Calculated properties

According to DFT-PBEsol, FePd2Au (R-3m) has a mean atomic volume of 14.6 Å^3/atom.